DFT results

O vacancy in the vicinity of the a-In$_{3}$GaZn$_{2}$O$_{8}$/a-Al$_{2}$O$_{3}$ interface (0.6 Å into the amorphous In3GaZn2O8 from interface 2, at a site bonded to 1 Al + 1 Ga + 1 In) was studied in HSE (remark: one site in one model; one charge is only metastable; the glass itself may hold the carrier; this method missed its lab check; includes rebonding), where its Franck–Condon (vertical) transition level from charge 0 to +1, above E$_{v}$ of a-In$_{3}$GaZn$_{2}$O$_{8}$ equals 0.79 eV, its Franck-Condon relaxation energy in charge state +1 after the vertical transition from 0 equals 1.50 eV and its configuration-coordinate difference ΔQ between the +1 and 0 charge states equals 11.8 amu^½ Å.